Simulation summary

- amorphous SiO2 with 1.4 × 10¹⁴ free OH groups/cm², etch step (*O)SiF3 + HF(g) + NH3(g) → *OH + NH3(g) + SiF4(g) (HF breaking the last Si-O back bond, with NH3 as the proton's relay; once the site has reacted with 2 HF), at the Si that starts bonded to F at 1.56, F at 1.57, F at 1.58 and O at 1.59 Å, whose 1.59 Å bond breaks, 1.45 nm² cell: rev-vdW-DF2//r²SCAN+rVV10 (remark: r2SCAN+rVV10 missed its lab check on barriers; a barrierless path may exist; a higher saddle may lie on the way; one patch of a glass that a learned potential made; one site of one small amorphous model; the saddle covers only a later part of the step; the surface is metastable, as it has a lower form) barrier height above the first point on the reaction path 0.35 eV, E(TS) − E(separated reactants) -1.09 eV, max(E_later − E_earlier) over all pairs of states on the reaction pathway, desorption included 1.38 eV
- a 4-atom Bi cluster on hydroxylated α-Al2O3(0001), with 15.3 bridging OH per nm², lowest form found, unreacted with the surface: HSE06+D3(BJ)//r²SCAN+rVV10 (remark: the same calculation in r2SCAN+rVV10 missed its lab check) energy per atom to break the cluster up completely into isolated adatoms on the surface 1.85 eV, average energy per atom needed to remove all atoms of the cluster from the surface to vacuum as free atoms 2.35 eV, ΔE of fission into supported clusters of size 2 and 2 2.94 eV
- monoclinic HfO2 (space group P21/c), La on Hf's site next to La on Hf's site, charge -1, spin 1/2, about C1 symmetry, nucleus: O with 2 Hf at 2.15 to 2.16 Å and 1 La at 2.54 Å, with the most spin: HSE06 (remark: this charge is never the stable one) p-projected spin magnetization within the atom's PAW sphere 0.658 electrons
- 6-layer stack of BN in Ab Bc Ca Bc Ab Bc stacking, sites lettered from the bottom, anions in capitals: rev-vdW-DF2 (remark: not checked against measurements) calculated band gap 4.1 eV
- intermediate in the aqueous oxidation of the Si-Si bond of SiF3-SiH3 (a cluster model of silicon) by peracetic acid with HF, 3 further explicit waters, etchant at 1 mol/L, its parts already together, multistep oxidation; at this point: adduct: B3LYP-D4/C-PCM Si(central)–Si(leaving) bond length 2.357 Å, new Si–O bond length 1.825 Å, angle between the newly bound group and the leaving group at the reaction center 87 °
- diamond-cubic Ge, (Sn(Ge)–N(Ge)) defect complex, net spin 0 μB at charge +1 and 1 μB at charge 0: HSE06 mass-weighted displacement ΔQ between charge states +1 and 0 0.92 amu^½ Å, maximum atomic displacement between charge states +1 and 0 0.02 Å
- MoO2Br2* on CO-precovered Mo(321), 7.2 CO nm⁻², 1.11 nm² cell: r²SCAN+rVV10//rev-vdW-DF2 (remark: the same calculation in rev-vdW-DF2 missed its lab check on clean surfaces; the layer rearranges into a higher form than its reference, and a lower one may exist; it may split as it lands; an adsorbed state may be short-lived) ΔΔE_ads vs. clean surface (positive = weaker binding) 2.28 eV
- monoclinic Ga2O3, point defect Pt(Ga), charge +1, on the Ga site with 6 O at 1.94 to 2.07 Å, atom: O with 2 Ga at 1.86 to 1.97 Å and 1 Pt at 2.01 Å, 2.0 Å from the defect: r2SCAN ground-state q_Bader(O) -1.12 e, Δq_Bader(O) relative to the pristine bulk 0.18 e
- gas-phase dissociative ionization e⁻ + HNsBu2 → NsBu2⁺ (rearranged) + H + 2 e⁻, parent molecule: di-sec-butylamine: CCSD(T)//ωB97X-D3(BJ) minimum energy thermochemically required for the reaction at 0 K 8.51 eV
- amorphous HfO2 film with Ti3AlC(001) top and bottom electrodes, O atom (bonded to 4 Hf at 2.04 to 2.56 Å; 3.2 Å from the defect's centre; 4.5 Å into the amorphous HfO2 from the electrode's outer plane) at F on O's site (1.8 Å into the amorphous HfO2 from the electrode's outer plane) in a stack: r²SCAN ΔSCF (remark: atoms' shifts narrowly missed their lab check; one small model of the interface; the stack's own moments are left out; the oxide's binding energies are probably too high) O 1s BE (vs. E_F, calibrated to one measured line) 531.21 eV
- 3.7 HF/nm² adsorbed on hydroxylated monoclinic ZrO2(001) with an initial bridging-OH coverage of 7.5 nm⁻², removal of one surface atom as H2O(g), 1.07 nm² cell: RPBE//r²SCAN+rVV10 (remark: not checked against measurements; an upper bound) E_rem, lowest value among the sites found, any ligands sourced from the surface 0.45 eV
- La2Si2O7 (amorphous), one He atom, at one cell's bottleneck, in a ring of 3 La, 1 Si and 4 O atoms, centred 1.87 Å from the nearest atom of the undisturbed glass, closest contact He to O 2.09 Å: r²SCAN+rVV10 (remark: not checked against measurements; a learned potential made the glass) percolation barrier for permeation through the glass, measured from the free gas 1.11 eV, percolation barrier for diffusion through the glass, measured from the deepest site 1.11 eV, zero-point vibrational energy correction to the permeation barrier height 0.08 eV
- clean 4H-SiC(11-20) surface, Cl atom (in ClH2Si; bonded to Si, and to Si of the surface) of reacted SiH2Cl2 (split into ClH2Si (on C and Si) and Cl (on Si)), coverage 0.93 per nm²: r²SCAN ΔSCF on r²SCAN+rVV10 geometries (remark: not checked against measurements; other products may be lower) Cl 2p3/2 core-electron binding energy shift (ΔCEBE) relative to Cl bound to Si in an isolated SiH2Cl2 molecule -0.39 eV, initial-state contribution to the chlorine 2p3/2 chemical shift from chlorine bonded to silicon in SiH2Cl2 vapour 1.79 eV, final-state relaxation contribution to the Cl 2p3/2 chemical shift from chlorine bonded to silicon in the free SiH2Cl2 molecule -2.18 eV
- one Ar atom on free-standing graphene with a divacancy rebuilt as three pentagons and three heptagons, at the transition state for passing through: r²SCAN+rVV10 (remark: bonds of the sheet break open; the path crosses beside the opening) energy penalty for distortion of the host sheet 11.49 eV, net magnetic moment 0.00 μB
- ordered Hf0.5Zr0.5O2 (space group No. 7), (V(O)–W(Hf)) defect complex, polar orthorhombic phase, Hf and Zr in alternate (001) planes, charge +1, spin 1/2, on the O site with 2 Hf and 2 Zr at a mean 2.19 Å, about C1 symmetry, nucleus: Hf with 7 O at 2.04 to 2.24 Å, 3.5 Å from the atom with the most spin: PBEsol on HSE06 geometries N↑ − N↓ in the atom's Voronoi cell 0.004 electrons
- (10-10) surface of GaN, capped with one OH per top-layer Ga and one H per top-layer N, after uptake of 8.1 HF per nm², reaction HF(g) → HF(surface, split or whole), 0.99 nm² cell: RPBE//r²SCAN+rVV10 (remark: not checked against measurements; a rebuilt layer, which a real surface needn't reach) cumulative average reaction energy up to this coverage, starting from zero -0.73 eV, mean ΔE_rxn from 6.1 nm⁻² up to this coverage -0.68 eV
- diamond cubic Si, (N(i)–C(i)) defect complex, net spin 1 μB at charge 0 and 0 μB at charge -1: DD-r²SCAN (0/-1) level relative to the valence band maximum 0.85 eV, (0/-1) level's depth below the conduction band minimum 0.30 eV
- InGaZnO4 (space group P2/m), Li on Zn's site next to Sn on Ga's site, Ga and Zn ordered in rows, charge +1, spin 1/2, about C1 symmetry, nucleus: In with 6 O at 2.15 to 2.24 Å, 4.61 Å from the atom with the most spin: HSE06 (remark: the isotropic part lacks core polarization) ¹¹⁵In hyperfine A-tensor eigenvalue with the smallest absolute value -17.4 MHz, principal ¹¹⁵In hyperfine coupling constant of intermediate magnitude -18.8 MHz, largest-magnitude principal value of the ¹¹⁵In hyperfine tensor -19.0 MHz
- the reaction Ru(PhEt)(chd)(g) + O3(g) → Ru(s) + PhEt(g) + C6H6(g) + O2(g) + H2O(g), PhEt: ethylbenzene, chd: 1,3-cyclohexadiene: CCSD(T) with measured sublimation enthalpies 298 K reaction enthalpy -4.82 eV
- adsorbate-free InN(10-10), reaction GeH4(g) → GeH3* + H* (dissociative adsorption; GeH3 goes to the In atom and H to the N atom) at two bonded surface atoms (bare In and bare N), 1.61 nm² cell: r²SCAN+rVV10 (remark: this method missed its lab check on barriers; the saddle may be that of another motion) barrier height with respect to an intermediate 1.36 eV, apparent activation energy (TS relative to the separated reactants) -0.29 eV, reverse activation energy 2.29 eV
- amorphous multicomponent oxide with In, Ga and Zn cations in a mole ratio of 3:1:1, O atom (neighbours Ga at 1.97 Å (which has 5 O), In at 2.13 Å (6 O), In at 2.13 Å (6 O), In at 2.60 Å (5 O); 2.71 Å from the defect) at an O vacancy holding two H (charge 0; as two H on metals; the missing O was bonded to 4 In; nearest metals In at 2.1 Å, In at 2.2 Å, In at 2.4 Å, In at 2.6 Å and In at 3.8 Å): r2SCAN (remark: such values missed their lab check; a learned potential made the glass; the structure isn't a minimum in HSE06) ¹⁷O quadrupole coupling constant (C_Q) 2.88 MHz, EFG asymmetry parameter η 0.55
- the reaction SiBrI2* → SiBrI* + I* on C54-TiSi2(131): non-spin-polarized r²SCAN+rVV10//rev-vdW-DF2 (remark: the same calculation in rev-vdW-DF2 missed its lab check; these minima needn't be the lowest) forward barrier height from the neighbouring reactant-side minimum to the transition state 0.047 eV, E_a,rev from the local minimum directly following the TS 0.350 eV
- protonolysis reaction W(CH3)4(NH2)2(g) + NH3(g) → W(CH3)3(NH2)3(g) + CH4(g): ωB97M-V//ωB97X-D3(BJ) (remark: this method missed its lab check on activation energies) 298 K activation enthalpy for the singlet channel measured from the separated-reactant asymptote 61.0 kJ/mol
- reaction Ir(C2H4)2(Cp)* → Ir(C2H4)2* + (Cp)* on Ir(111) precovered with 5.6 NH per nm², 1.61 nm² cell: RPBE//rev-vdW-DF2 (remark: the layer rearranges into a lower form than its reference; counts from the reactant's rearranged layer; the search may have missed a lower arrangement of the layer; a lower path, on which other bonds change too, may exist; the saddle is mainly another motion than the bond's breaking; the reactant is unbound in this method, so this means little) activation energy from the adsorbed reactant 2.49 eV